1. wurtzite polymorph of AlN with P substituting for 8.33 of every 100 anions, stress-free, Al48P4N44 cell, lowest unconstrained path found for polarization reversal in 48 formula units: r2SCAN+rVV10 transition-state volume per cation 22.38 Å3, c/a ratio at the saddle point 1.610, computed band-gap energy (at the transition state) 3.54 eV
2. Co growth on Co(0001) by thermal ALD, half-cycle A: Co(CH2CHCH2)(CO)3, half-cycle B: N2O, doses: 10 Pa for 2 s then 100 Pa for 10 s, with 5 s purges: a mean-field microkinetic model on optB88-vdW//rev-vdW-DF2 (worse than guessing on published processes) (remark: this model missed its lab check; the model has no sink for the precursor's carbon, so any that stays limits growth; saturation is unsure, as dense layers rebuild the surface; self-limited growth, with solid C favoured) net growth per cycle (GPC) of Co at 200 °C 0.42 atoms/nm²
3. polar orthorhombic (Pca21) ZrO2 with Zn on 6.25% of the cation sites and Mo on 6.25% of the cation sites, stress-free, one quasi-random Zr28Zn2Mo2O64 cell, uniform polarization reversal through the tetragonal structure: HSE06 on r2SCAN+rVV10 geometries (remark: not checked against measurements; probably an upper bound; the tetragonal structure is distorted) ferroelectric switching barrier 9.1 meV per formula unit
4. CH3NCH* → CH3N* + CH* on the Al/Cu-terminated θ-CuAl2(101) surface: harmonic transition-state theory on rev-vdW-DF2 (remark: this method missed its lab check on barriers; a lower path, on which other bonds change too, may exist; a lower minimum than the products' lies just after the saddle) log10 of the reverse rate coefficient in s⁻¹ per surface site at 300 °C, for unit coverages of the reacting species -2.9
5. otherwise H-terminated InN(000-1), reaction CH3* + H* → CH4(g) (recombinative desorption) at two neighbouring top atoms (N-CH3 and N-H), H on three top atoms in four, 1.30 nm² cell: RPBE//r2SCAN+rVV10 (remark: r2SCAN+rVV10 missed its lab check on barriers; a higher saddle may lie on the way; a spin crossing wasn't calculated; its electronic state is in doubt; the saddle covers only part of the step) activation energy 3.61 eV, reverse activation barrier measured from the adsorbed final state 0.45 eV
6. reaction Ru(CH3C(O)CC(CH3)O)(acac)* → Ru(acac)* + CH3C(O)CC(CH3)O* on Al-terminated RuAl(100), acac: acetylacetonate: r2SCAN+rVV10//rev-vdW-DF2 (remark: the same calculation in rev-vdW-DF2 missed its lab check) reaction barrier measured from the adsorbed reactant 1.37 eV
7. otherwise hydrogen-terminated Ge(110) surface, band of the Ge-H stretch of GeH bonded to three Ge (one mode per cell) beside the reacting site before the step SiH2Cl2(g) → SiHCl2* + H* (at two bonded surface atoms (bare Ge and bare Ge)), 1.4 nm² cell: GGA-PBEsol mean bond length ⟨r⟩ of the stretching bonds 1.558 Å
8. Ti2CN (space group I4_1/amd), V(Ti)-mediated Mn(Ti) diffusion, an ordered alloy: r²SCAN (remark: this method missed its lab check) extrinsic diffusion activation energy (fixed vacancy concentration) 3.90 eV
9. polar orthorhombic (Pca21) HfO2 with Sr on 3.12% of the cation sites, compensating vacancies on 1.56% of the O sites and uncompensated vacancies on 3.12% of the O sites, stress-free, one quasi-random Hf31SrO61 cell: GGA-PBEsol (remark: not checked against measurements) bulk modulus K (VRH) 202 GPa, modulus of rigidity (Hill average) 101 GPa
10. monoclinic hafnium dioxide (space group P2_1/c), Rh(i) center, charge +2, spin 1/2, about Ci symmetry, nucleus: Hf with 7 O at 2.04 to 2.24 Å, 7.03 Å from the atom with the most spin, mean of 2 alike: DD-PBE0 on HSE06 geometries spin density integrated over the atom's Voronoi cell 0.000 electrons
11. amorphous In-Zn oxide (In:Zn = 2:1), O atom (bonded to 4 In; 3.05 Å from the defect) at interstitial H (charge +1; as a hydroxyl; nearest metals Zn at 2.4 Å, In at 2.6 Å, In at 2.8 Å, In at 2.9 Å and In at 3.0 Å): r²SCAN (remark: not checked against measurements; a learned potential made the glass; the structure isn't a minimum in HSE06; without the cell's charged background, about 0.2 eV higher per unit of positive charge; with the core hole its sign may differ) O 1s binding energy shift in the initial-state approximation, relative to the O mean in the pristine film -0.35 eV, initial-state chemical shift of the O 1s XPS binding energy from the same atom's defect-free value -0.11 eV
12. an intermediate of the gas-phase ligand exchange IrHF5 + AlH3 → IrH2F4 + AlH2F, quartet, whose only reacting bonds are the old Ir-F and the new Al-F: PW6B95-D3(BJ)//ωB97X-D3(BJ) (remark: not checked against measurements; strong spin-orbit coupling is left out) enthalpy relative to the separated reactants at 298 K -282.2 kJ mol⁻¹
13. bare rutile TiO2(110), ordered monolayer of the thiol C12H10S (R-SH → RS* + H*, R = biphenyl-4-yl, H* on a surface anion): rev-vdW-DF2 (remark: not checked against measurements; sensitive to the slab's thickness; a small difference, which magnifies errors; at one density or more, not every molecule is bonded to the surface; at one density or more, protons moved, so the layer isn't quite the equation's product) incremental reaction energy per added molecule (3.49 → 5.23 nm⁻², negative if exothermic) -0.5 eV
14. tetragonal perovskite barium titanium oxide, Pt(Ba) center: DD-RSH-CAM (remark: the perfect host is probably unstable at 0 K; not converged with the cell's size; spin-orbit coupling matters here, and is left out; less sure for a partly filled d or f shell; an unsure finite-size correction) charge-state transition level (+6/+5) referenced to the VBM 1.12 eV, charge-state transition level (+6/+5) under the CBM 3.20 eV
15. NbC (niobium(IV) carbide) (space group Fm-3m), rhodium diffusing by the vacancy mechanism, on C's site, paired with a vacancy of C: RPBE on r2SCAN geometries (remark: the same calculation in r2SCAN missed its lab check; the ideal crystal is unstable in this method) extrinsic diffusion activation energy (fixed vacancy concentration) 2.51 eV
16. a 2-atom Ta cluster on monolayer MoTe2, lowest form found, unreacted with the surface: GGA-PBEsol (remark: the same calculation in r2SCAN+rVV10 missed its lab check; a cluster changed between flat and heaped in this method; the heaped form may be barely stable, or a saddle) energy per metal atom referenced to the bulk phase of the metal 4.63 eV, average energy per atom needed to remove all atoms of the cluster from the surface to vacuum as free atoms 4.31 eV
17. clean Rh(111), C atom (bonded to O and Co, and to Rh of the surface; one of 3 alike) of intact adsorbed Co(CO)3(NO), coverage 1.01 per nm²: RPBE ΔSCF on r2SCAN+rVV10 geometries (remark: not checked against measurements; at best metastable, as a reacted form is lower) C 1s BE shift (adsorbate-free surface WF added, ref. C bound to O and Co in Co(CO)3(NO) gas) -2.87 eV
18. hydroxylated α-Al2O3(0001) termination with 15.3 μ-OH/nm², V atom (in C6H14O3V; bonded to 3 O, and to O of the surface) of the adsorbed product of the step O-H* + VO(OiPr)3 → O-VO(OiPr)2* + iPrOH, coverage 0.73 per nm²: r2SCAN ΔSCF on r2SCAN+rVV10 geometries (remark: not checked against measurements; the product may have lower forms; less sure, as electrons probably drifted into a level that the hole pulls down; less sure for a transition metal in a compound) core-level V 2p3/2 binding-energy shift (relative to V bonded to 4 O in gaseous VO(OiPr)3) -1.10 eV, final-state (screening) part of the V 2p3/2 shift (relative to V bonded to 4 O in gaseous VO(OiPr)3) -1.07 eV
19. Al3Zr (zirconium trialuminide) (space group I4/mmm), unsupported 1.27-nm-thick nanosheet with (110) faces, made, D023 structure, 9 atomic layers, both faces Al-terminated, 300 K, current along [1-10]: RPBE on rescaled r2SCAN geometries (remark: not checked against measurements) ballistic conductance per unit width for a Fermi level shift of -0.2 eV 4.91 G₀/nm, ballistic conductance per unit width for a Fermi level shift of -0.1 eV 4.44 G₀/nm, ballistic conductance per unit width for a Fermi level shift of +0.1 eV 4.53 G₀/nm, ballistic conductance per unit width for a Fermi level shift of +0.2 eV 4.91 G₀/nm
20. HfZrO4 (HZO) (space group Pc), Si(Hf)-Sc(Hf) complex, polar orthorhombic phase, Hf and Zr in alternate (001) planes, charge -1: r²SCAN (remark: such values missed their lab check) O 1s initial-state CLS (binding-energy scale, perfect-crystal reference) of one atom at a distance of 3.8 Å from the defect centre -0.29 eV
21. SiI2N(CH3)2(a) → N(CH3)2(a) + SiI2(a), Ti5Si3(0001), Si/Ti termination: r2SCAN+rVV10//rev-vdW-DF2 (remark: the same calculation in rev-vdW-DF2 missed its lab check; run without spin, with rev-vdW-DF2's change with spin added; the program warned about an electronic state) reaction barrier measured from the adsorbed reactant 1.43 eV
22. rock salt Al0.67Sc0.33N with P on 4.17% of the anion sites, stress-free, one quasi-random Al32Sc16P2N46 cell: LDA (remark: not checked against measurements) lattice parameter a 4.226 Å
23. near-interfacial H_i defect in the SiO2-on-Si(001) structure (model #2), 0.1 Å into the Si from interface 1, bonded to 2 Si at charge +1, bonded to 1 Si at charge -1: TASK (remark: one site in one model; includes a wider rearrangement of the stack; its rebonding leaves an atom further out short of a bond; its depth differs with its charge; the same calculation in HSE06 missed its lab check) Et − Ev (+1/-1), Si 0.51 eV
24. hafnon (hafnium orthosilicate), P(Si)-Al(Si) complex, charge +1, spin 1/2, about Cs symmetry, nucleus: Si with 4 O at 1.63 Å, 3.31 Å from the atom with the most spin: PBEsol on HSE06 geometries (remark: the isotropic part lacks core polarization) A_iso(²⁹Si) 3.24 MHz, axial component b of the ²⁹Si hyperfine tensor (A∥ = a + 2b) -0.21 MHz
25. SiO2-on-GaN heterostructure with (1-100) substrate orientation, N atom (bonded to 4 Ga at 1.88 to 2.01 Å; 3.3 Å from the defect's centre; 3.4 Å into the GaN from the interface) at an N vacancy (charge +3; 4.4 Å into the GaN from the interface) in a stack: HSE06 ΔSCF (remark: atoms' shifts narrowly missed their lab check; one small model of the interface) defect-induced shift in the N 1s binding energy of the same atom 1.52 eV
26. GeSe2 in the amorphous state, reaction Ge-Se + HCl → Ge-Cl + H-Se of one molecule with one Ge-Se bond, at one 2.4 Å bond picked for a low product, with the attacked Ge bonded to 4 Se, and the leaving Se to 2 Ge at an angle of 79° to the bond: rev-vdW-DF2 on r2SCAN+rVV10 geometries (remark: the same calculation in r2SCAN+rVV10 missed its lab check on reaction energies; a learned potential made the glass) E(product) − E(empty glass) − E(free molecule) -0.36 eV
27. the aqueous half-reaction [SbOF4(OH)]²⁻ + 2 H⁺ + 2 e⁻ ⇌ [SbF4(OH)]²⁻ + H2O: PBE0-D3(BJ)/SMD//B3LYP-D4 with no outer waters (remark: the same calculation in ωB97M-V/SMD missed its lab check; the method's mean absolute error on like measurements is 0.38 V) standard reduction potential E° versus the standard hydrogen electrode 0.62 V
28. heavily vanadium-doped ZnO (P63mc, 6.25% of the zinc replaced, 2.6×10²¹ dopant atoms/cm³), periodic array of neutral dopants, at the undoped r2SCAN lattice, no spin-orbit coupling: r²SCAN (remark: not checked against measurements; one dopant per cell can't show mixed charge states) number of delocalised electrons contributed per dopant 1
29. InGaZnO4 in a low-density amorphous state at 5.24 g/cm³, O atom (bonded to 1 In and 2 Zn; 3.94 Å from the defect) at an O vacancy (charge +2; the missing O was bonded to 1 In, 1 Ga and 1 Zn; nearest metals Zn at 1.8 Å, In at 2.3 Å, Ga at 2.5 Å, Ga at 3.5 Å and In at 4.0 Å): HSE06 on r2SCAN geometries (remark: such values missed their lab check; a learned potential made the glass; includes a lasting rearrangement of the glass) ¹⁷O quadrupolar coupling constant C_Q 5.74 MHz
30. clean rutile GeO2(110), ordered monolayer of the phosphonic acid C4H11O3P (R-PO(OH)2 → RPO3H* + H*, R = butyl, H* on a surface anion), 4.2 molecules per nm², 3 per cell: BEEF-vdW on rev-vdW-DF2 geometries (remark: not checked against measurements; sensitive to the slab's thickness; not every molecule is bonded to the surface; protons moved, so the layer isn't quite the equation's product) reaction energy per molecule relative to the uncoated surface and gas-phase molecules (negative = favorable) -1.89 eV
31. the gas-phase dissociative ionization e⁻ + Nb(CF3)Cl4 → NbCl4 + CF3⁺ + 2 e⁻: B2GP-PLYP-D3(BJ)//ωB97X-D3(BJ) (remark: not checked against measurements) thermodynamic threshold energy at 0 K 10.61 eV
32. vacancy-compensated La-doped Hf0.25Zr0.75O2 (monoclinic, P21/c) with 6.25% La on cation sites and 1.56% vacancies on O sites, stress-free, one quasi-random Zr23Hf7La2O63 cell: HSE (remark: not checked against measurements) computed band-gap energy (counting any defect levels) 5.05 eV